We ran PET-OMAD-S (machine-learned potential) on a Br$_{Se}$ center (site 1 of 2) in Pb$_{7}$S$_{2}$Se$_{3}$Te$_{2}$ [P$\bar{1}$] (on 1 of 6 sublattice sites) and found that its energy of substitution is -0.3 eV. When a Be$_{P}$ center in Ag$_{3}$PSe$_{4}$ [Pmn2$_{1}$] (on 1 of 4 sublattice sites) is calculated with r²SCAN, the energy of substitution is 0.3 eV. We ran TM on an Au$_{Ni}$ center (12-fold site) in LaNi$_{6}$Cu$_{6}$ [C2/m] (on 1 of 12 sublattice sites) (remark: doubtful: it includes the strain energy of another functional's geometry) and found that its energy of substitution is -0.1 eV. We ran r2SCAN+rVV10 on a Sn$_{Ge}$ center (7-fold site) in ZrNi$_{2}$Ge$_{3}$ [I4/mmm] (on 1 of 12 sublattice sites) and found that its energy of substitution is 0.6 eV. When an As$_{Se}$ center (site 1 of 2) in Pb$_{3}$SSe$_{2}$ [P$\bar{1}$] (on 1 of 8 sublattice sites) is calculated with HSE06 (remark: doubtful), the energy of substitution is 1.8 eV. We ran PET-MAD-S 1.6 (machine-learned potential) on Hf substituting for Nb in L12 NbRu3 [Pm-3m] (1 in 8) and found that its energy of substitution is -0.3 eV. We ran SOGGA on a Bi$_{Sn}$ center (site 1 of 4) in Sn$_{2}$Ge$_{3}$ [Cm] (on 1 of 12 sublattice sites) (remark: doubtful: it includes the strain energy of another functional's geometry) and found that its energy of substitution is 0.9 eV. We ran HSE06 on a Cu$_{Ta}$ center in orthorhombic lanthanum tantalate (on 1 of 4 sublattice sites) and found that its energy of substitution is 13.6 eV. When a Si$_{Cu}$ center in stannite-type copper cadmium tin sulfide (on 1 of 8 sublattice sites) is calculated with mBEEF (remark: doubtful: it includes the strain energy of another functional's geometry), the energy of substitution is 1.7 eV. When a Bi$_{Sn}$ center in SnGe$_{5}$Se$_{5}$Te [P3m1] (on 1 of 4 sublattice sites) is calculated with r2SCAN+rVV10+SOC (remark: doubtful: it includes the strain energy of another functional's geometry), the energy of substitution is 0.9 eV. When Pb substituting for Sc in ScAlO3 perovskite [Pnma] (1 in 8) is calculated with HSE06 (remark: doubtful: it includes the strain energy of another functional's geometry), the energy of substitution is 8.7 eV. We ran MACE-MPA-0 (machine-learned potential) on an O$_{B}$ center (site 1 of 3) in yttrium tetraboride (YB$_{4}$) [P4/mbm] (on 1 of 32 sublattice sites) and found that its energy of substitution is 0.4 eV. We ran r2SCAN+SOC on a Sb$_{Sn}$ center (6-fold site) in YV$_{6}$Sn$_{6}$ [P6/mmm] (on 1 of 18 sublattice sites) and found that its energy of substitution is -0.3 eV. When Pt substituting for Ag in SrAgCuSi2 [I-4m2] (1 in 5) is calculated with PBEsol, the energy of substitution is -1.6 eV. When a Pb$_{Ge}$ center in Be$_{2}$Ge$_{2}$PAs$_{3}$ [C2] (on 1 of 8 sublattice sites) is calculated with vdW-DF2 (remark: doubtful: it includes the strain energy of another functional's geometry), the energy of substitution is 1.0 eV. We ran PET-OMat-S (machine-learned potential) on a W$_{Mo}$ center (next to 2 Mo and 6 Ta) in Ta$_{3}$Mo$_{5}$ [P4/mmm] (on 1 of 20 sublattice sites) and found that its energy of substitution is 0.1 eV. We ran PBEsol on Mg substituting for Pt in Pt2B [P63/mmc] (1 in 16) and found that its energy of substitution is -1.2 eV. We ran WC on a Mo$_{Ta}$ center in TaAu$_{5}$ [Amm2] (on 1 of 6 sublattice sites) (remark: doubtful: it includes the strain energy of another functional's geometry) and found that its energy of substitution is 0.9 eV. We ran MS0 on a Mn$_{Ni}$ center in BiNiF$_{6}$ [R$\bar{3}$] (on 1 of 4 sublattice sites) (remark: doubtful: it includes the strain energy of another functional's geometry) and found that its energy of substitution is -4.1 eV. We ran r²SCAN on a Sn$_{Bi}$ center (5-fold site) in Ba$_{2}$SrPd$_{4}$Bi$_{3}$ [C222] (on 1 of 9 sublattice sites) and found that its energy of substitution is -0.2 eV. When W substituting for Pd in PdAl [P213] (1 in 16) is calculated with r²SCAN, the energy of substitution is 3.5 eV. We ran r²SCAN on Se substituting for W in wolframite-type MgWO4 [P2/c] (1 in 8) and found that its energy of substitution is 7.8 eV. When a Br$_{Te}$ center in CdZn$_{2}$S$_{2}$Te [Imm2] (on 1 of 5 sublattice sites) is calculated with r2SCAN+D4 (remark: doubtful: a missing or small moment may come from starting with too little spin, or none), the energy of substitution is 0.1 eV. We ran rev-vdW-DF2 on a Bi$_{Sn}$ center in CrSnO$_{2}$ [P6$_{3}$/mmc] (on 1 of 8 sublattice sites) (remark: doubtful: it includes the strain energy of another functional's geometry) and found that its energy of substitution is 0.7 eV. We ran HSE06 on Na substituting for Mg in Mg3HgS4 [P-43m] (1 in 12) and found that its energy of substitution is 3.2 eV. When an In$_{Al}$ center (site 1 of 7) in GaAl$_{7}$N$_{7}$As [Pm] (on 1 of 14 sublattice sites) is calculated with PBEsol, the energy of substitution is 2.7 eV. We ran r2SCAN+D3(BJ) on a Zn$_{Ga}$ center in BaGaBO$_{3}$F$_{2}$ [P6$_{3}$/m] (on 1 of 6 sublattice sites) and found that its energy of substitution is 3.6 eV. When Sb substituting for Ru in RuAl2 [Fddd] (1 in 8) is calculated with r²SCAN, the energy of substitution is 6.2 eV. We ran AM05 on Ag substituting for Zn in La3Zn2Ga [P4/mmm] (1 in 8) (remark: doubtful: it includes the strain energy of another functional's geometry) and found that its energy of substitution is 0.1 eV. When a Pb$_{Li}$ center in LiCa$_{2}$NTe [P4/mmm] (on 1 of 6 sublattice sites) is calculated with PBEsol (remark: doubtful), the energy of substitution is 2.5 eV. When C substituting for N (next to 1 Hf and 5 Ti) in HfTi3N4 [I4/mmm] (1 in 16) is calculated with r²SCAN, the energy of substitution is 1.5 eV. When a K$_{Ca}$ center in infinite-layer CaCuO$_{2}$ (on 1 of 8 sublattice sites) is calculated with TM (remark: doubtful: it includes the strain energy of another functional's geometry), the energy of substitution is 4.0 eV.